Simulation summary

PBEsol on HSE06 geometries gives a vacancy–Sc defect pair (V(N)–Sc(Al)) in wurtzite AlN (charge -2, spin 1/2, about C1 symmetry, nucleus: Sc with 3 N at 2.13 to 2.18 Å, part of the defect and with the most spin) (remark: not checked against measurements; the sign means little, as η is near 1) an e²qQ/h of ⁴⁵Sc of -9.16 MHz.
DD-PBE0 on HSE06 geometries predicts that Sc on Mg's site next to interstitial H in MgO (space group Fm-3m) (charge +1, spin 1/2, about C3v symmetry, nucleus: Sc with 1 H at 1.93 Å and 6 O at 2.11 to 2.13 Å, part of the defect, 1.93 Å from the atom with the most spin) (remark: not checked against measurements; this charge is never the stable one) has an e²qQ/h of ⁴⁵Sc of 3.73 MHz.
DFT-HSE06 gives Sc on Hf's site next to W on Hf's site in monoclinic HfO2 (space group P21/c) (charge 0, spin 1/2, about C1 symmetry, nucleus: Sc with 7 O at 2.05 to 2.31 Å, part of the defect, 3.26 Å from the atom with the most spin) (remark: not checked against measurements) an e²qQ/h of ⁴⁵Sc of -12.9 MHz and an EFG asymmetry (Vxx − Vyy)/Vzz of 0.47.